{"compound": "clean Ge(100)-p(2×2) with buckled dimers", "system": "recoil ejection of Ge from the surface, θ = 50° from the outward normal, φ random over open azimuths, highest atom Ge with 3 Ge-Ge surface bonds, E_R = 11.08 eV, 1.28 nm² cell, T = 0 K, one trajectory", "method": "r²SCAN molecular dynamics", "normal kinetic energy of the Ge atom at 14.84 fs [eV]": 3.98, "normal kinetic energy of the Ge atom at 31.52 fs [eV]": 2.87, "normal kinetic energy of the Ge atom at 52.01 fs [eV]": 2.07, "normal kinetic energy of the Ge atom at 73.75 fs [eV]": 1.65, "normal kinetic energy of the Ge atom at 100.67 fs [eV]": 1.38, "normal kinetic energy of the Ge atom at 127.54 fs [eV]": 1.10}
{"compound": "Si₀.₅Ge₀.₅(100)-(2×1) fully H-terminated on the dimers, with 4.9 F per nm² on former H sites", "system": "recoil ejection of Ge from the surface, kick along the outward normal to the Ge atom, which has 2 Ge-Si and 1 Ge-Ge bonds to the surface and lies 2.62 Å below the highest atom, 1.22 nm² cell at 0 K, one trajectory after a recoil of 7.486 eV", "method": "r²SCAN molecular dynamics", "normal kinetic energy of the Ge atom at 136.3 fs [eV]": 0.83, "normal kinetic energy of the Ge atom at 173.8 fs [eV]": 0.58, "normal kinetic energy of the Ge atom at 217.3 fs [eV]": 0.43}